Calculated properties

Calculations on C3Mo2U2 in C2/m (wavelength: 633, thickness: 10) with r2SCAN yield a b* color value (+ yellow, − blue) of 4, a C* of 5, a solar absorptance of a flat surface of 46 %, a light transmittance τ_v of a layer of thickness 10 nm under daylight illumination of 24 %, a bandwidth of hyperbolic dispersion of 0.00 eV and a polarization contrast in reflectance at 633 nm of 14 points.